Computed values

Within r2SCAN meta-GGA, CaIn6Sn (P4/mmm) is found to have a field gradient Vzz (Sn) of -4.34 ×10²¹ V/m² and a field gradient's asymmetry (Sn) of 0.00.
Within r2SCAN+rVV10, BaRhSb (P213) is found to have a field gradient Vzz (Sb) of 14.1 ×10²¹ V/m², a field gradient's asymmetry (Sb) of 0.00, a quadrupole coupling size (Sb) of 185 MHz and a highest NQR line (Sb) of 55.6 MHz.
Within r2SCAN meta-GGA, MgNiAl9 (P63/mmc) is found to have a field gradient Vzz (Mg) of -0.10 ×10²¹ V/m², a field gradient's asymmetry (Mg) of 0.00, a quadrupole coupling size (Mg) of 0.496 MHz, a highest NQR line (Mg) of 0.149 MHz, a field gradient Vzz (Ni) of -0.69 ×10²¹ V/m² and a field gradient's asymmetry (Ni) of 0.00.
C$_{28}$H$_{14}$Cl$_2$N$_4$ (P$\bar{1}$) was studied in r2SCAN+rVV10, where its field gradient Vzz (Cl) equals 36.5 ×10²¹ V/m², its field gradient's asymmetry (Cl) equals 0.17, its quadrupole coupling size (Cl) equals 72.2 MHz and its highest NQR line (Cl) equals 36.3 MHz.
Within r2SCAN meta-GGA, TiNi$_2$Ga$_5$ (I4/mmm) is found to have a field gradient Vzz (Ti) of -0.96 ×10²¹ V/m², a field gradient's asymmetry (Ti) of 0.00, a quadrupole coupling size (Ti) of 5.74 MHz, a highest NQR line (Ti) of 1.23 MHz, a field gradient Vzz (Ni) of 0.57 ×10²¹ V/m² and a field gradient's asymmetry (Ni) of 0.00.
Within r2SCAN meta-GGA, La$_3$Rh$_4$Si$_4$ (I$\bar{4}$3m) is found to have a field gradient Vzz (Si) of -4.41 ×10²¹ V/m² and a field gradient's asymmetry (Si) of 0.00.
SiCl$_3$F (Pnma) was studied in r2SCAN+rVV10, where its field gradient Vzz (Si) equals -0.28 ×10²¹ V/m², its field gradient's asymmetry (Si) equals 0.05, its field gradient Vzz (F) equals 11.2 ×10²¹ V/m² and its field gradient's asymmetry (F) equals 0.04.
Within r2SCAN meta-GGA, HgRhF$_6$ (R$\bar{3}$) is found to have a field gradient Vzz (Rh) of 24.0 ×10²¹ V/m², a field gradient's asymmetry (Rh) of 0.02, a field gradient Vzz (F) of 17.1 ×10²¹ V/m² and a field gradient's asymmetry (F) of 0.16.
Within r2SCAN meta-GGA, Ti4InSb (C2/m) is found to have a field gradient Vzz (In) of 12.5 ×10²¹ V/m², a field gradient's asymmetry (In) of 0.63, a quadrupole coupling size (In) of 232 MHz, a highest NQR line (In) of 37.5 MHz, a field gradient Vzz (Sb) of -7.18 ×10²¹ V/m² and a field gradient's asymmetry (Sb) of 0.98.
Within r2SCAN+U, Ag$_3$CrF$_6$ (R$\bar{3}$c) is found to have a field gradient Vzz (F) of 7.37 ×10²¹ V/m² and a field gradient's asymmetry (F) of 0.20.
Pa2OF8 (C2/m) was studied in r2SCAN meta-GGA, where its field gradient Vzz (Pa) equals -25.1 ×10²¹ V/m², its field gradient's asymmetry (Pa) equals 0.02, its field gradient Vzz (O) equals 2.96 ×10²¹ V/m², its field gradient's asymmetry (O) equals 0.36, its quadrupole coupling size (O) equals 1.83 MHz and its highest NQR line (O) equals 0.537 MHz.
Within r2SCAN meta-GGA, Li$_4$Np$_3$VSe$_8$ (R$\bar{3}$m) is found to have a field gradient Vzz (V) of -1.17 ×10²¹ V/m², a field gradient's asymmetry (V) of 0.00, a quadrupole coupling size (V) of 1.47 MHz and a highest NQR line (V) of 0.315 MHz.